Calculated properties

Formula & Symmetry & System & Functional & Remark & Axial ⁹¹Zr hyperfine coupling b (A∥ = a + 2b) [MHz] \\
\hline
monoclinic ZrO₂ & P2₁/c & Se_O center, charge -1, spin 1/2, on the O site with 3 Zr at a mean 2.09 Å, about C1 symmetry, nucleus: Zr with 6 O at 2.14 to 2.27 Å and 1 Se at 2.49 Å, with the most spin & PBEsol on HSE06 geometries & hardly checked against measurements for such a metal; the orbital term is left out, and may be large; the isotropic part lacks core polarization & 8.19 \\
HfZrO₄ & Pc & (La_Zr–W_Hf) defect complex, polar orthorhombic phase, Hf and Zr in alternate (001) planes, charge -3, spin 1, about C1 symmetry, nucleus: Zr with 7 O at 2.06 to 2.22 Å, 3.46 Å from the atom with the most spin & PBEsol on HSE06 geometries & hardly checked against measurements for such a metal; the isotropic part lacks core polarization & -0.49 \\